r2SCAN+rVV10 gives PtGa2SiS6 in Pmn21, No. 31 a magnetization M of 0.0 μB/atom.
r2SCAN+rVV10 gives TlAcS2 in P4/mmm, No. 123 a magnetization M of 0.0 μB/atom.
r2SCAN gives aluminium vanadate in Cmcm, No. 63 a formation energy from the elements of -2.8 eV per atom.
r2SCAN predicts that BaYZrPdAu in I4mm has a formation energy from the elements of -0.5 eV per atom.
PBEsol+DMFT at 600 K predicts that Li2Ti3VN6 in Pm, No. 6 (double counting: following, bands: pbesol, kelvin: 600) has a relative DMFT spectral weight of the magnetic ions at the poorer gap edge (taken as 0 for no gap or a gap set by a wide band) of 0.00 %.
r2SCAN gives SrMoC in P4/nmm, No. 129 an average volume per atom of 26 Å³ per atom.
HSE06 gives SrCuZnF7 in P21/c a theoretical min. direct gap of 3.76 eV and a density ρ of 4.48 g/cm³.
r2SCAN+rVV10 predicts that MgZrSe3 in Imma, No. 74 has a magnetization M of 0.0 μB/atom.
r2SCAN predicts that YCo3Ti2N4 in C2/m, No. 12 has an average volume per atom of 11 Å³ per atom.
GW (G₀W₀@HSE06) gives KNa13LaTcSi4O20 in I-4, No. 82 (start: HSE06) a theoretical electronic band gap of 4.3 eV.
the learned potential PET-MAD, at its own relaxed structure and not DFT's predicts that Lu2TiO5 in Pnma, No. 62 has a volume V after geometry optimisation with a machine-learned force field of 12.72 Å³ per atom, a formation energy from a machine learning potential at its own optimized geometries of -3.718 eV per atom and an energy relative to competing phases from a machine-learning potential at its own optimized geometries of -7 meV per atom.
r2SCAN gives Sc3ZrCo3Pd4Sn4 in R3m a density ρ of 8.18 g/cm³, a decomposition energy ΔEd (compound minus competing phases) of 46 meV per atom, an atomization energy per atom of 4.75 eV per atom and a density of states at the Fermi level of 0.30 per eV per atom.
r2SCAN predicts that Mn2Fe3NiB3 in Fmmm, No. 69 has an average volume per atom of 9 Å³ per atom.
LDA predicts that CuBi in P3, No. 143 has a magnetization M of 0.0 μB/atom.
PBEsol+DMFT at 600 K with a fixed double counting predicts that CoRuSi2 in P21, No. 4 (double counting: fixed, bands: pbesol, kelvin: 600) has a relative DMFT spectral weight of the magnetic ions at the poorer gap edge (taken as 0 for no gap or a gap set by a wide band) of 0.00 %.
r2SCAN predicts that the (11-20) surface plane of Ti4CrMnInAl in R3m, No. 160 has a surface energy σ of 1.8 J/m2.
r2SCAN gives Cs5BaMg6Mn6Bi12 in Pmm2, No. 25 a density ρ of 6.20 g/cm³, a decomposition energy ΔEd (compound minus competing phases) of 24 meV per atom, an atomization energy per atom of 2.50 eV per atom and a density of states at the Fermi level of 0.20 per eV per atom.
r2SCAN+rVV10 gives Y3BiO6 in Ibca, No. 73 a magnetization M of 0.0 μB/atom.
r2SCAN+rVV10 gives CrIr2O6 in Pnnm a formation energy from the elements of -1.4 eV per atom.
r2SCAN+U predicts that the (100) surface plane of Mn3TiTc2O9 in Cc, No. 9 has a surface energy σ of 1.6 J/m2.
UppASD on a fit to orders in HSE06 gives BaYCuFeO5 in P4mm (couplings: orders-hse06, transition: Néel, kelvin: 300) a f_max of the magnon dispersion at 300 K of 69.6 THz, a linewidth of the highest spin-wave mode at T = 300 K of 3.9 THz and a Néel temperature used in the spin-dynamics simulation of 688 K.
diffusion Monte Carlo on cohesion (with LDA's fixed nodes) predicts that Mg2AsBr in I-42d, No. 122 has a cohesive energy E_coh from diffusion quantum Monte Carlo of 2.82 eV per atom.
r2SCAN gives the (10-14) surface plane of rubidium beryllium fluoroborate in R32, No. 155 a surface energy σ of 0.5 J/m2.
r2SCAN+rVV10 gives Ti5Te6 in C2/m, No. 12 (remark: the magnetic order is undecided) a maximum local moment m_max of 1.08 μB, a volume magnetization μ0M of 0.00 T and an abs((N_↑ − N_↓)/(N_↑ + N_↓)) at EF of 0.00 %.